Simulation summary

crystal; system; functional; remark; adsorption-induced vacuum level shift ΔE_vac (relative to the surface without adsorbate) [eV]
(2×1)-reconstructed Si(100) surface with one Si–OH and one Si–H per dimer, all Si–OH on the same side of the row; reacted Hf(NEt2)4 (turned into C16H41HfN4 (with H from the slab, on O)), coverage 0.42 per nm²; r²SCAN on r²SCAN+rVV10 geometries; "the surface is metastable, as it has a lower form; other products may be lower"; -0.33
hydroxylated anatase TiO2(001), with 4.7 terminal OH per nm²; intact adsorbed butanal, coverage 0.78 per nm²; r²SCAN on r²SCAN+rVV10 geometries; "the real surface's full reconstruction is left out; at best metastable, as a reacted form is lower; a bond of the surface opens"; -0.70
pristine AlN(10-10); reacted SiH2I2 (split into H2ISi (on Al and N) and I (on Al)), coverage 1.08 per nm²; r²SCAN on r²SCAN+rVV10 geometries; other products may be lower; 0.21
hydroxylated wurtzite ZnO(0001), with 5.6 bridging OH per nm²; reacted H2O2 (split into HO2 (on Zn) and H (on O)), coverage 0.92 per nm²; r²SCAN on r²SCAN+rVV10 geometries; "the slab has an unscreened polarization field; other products may be lower"; 1.41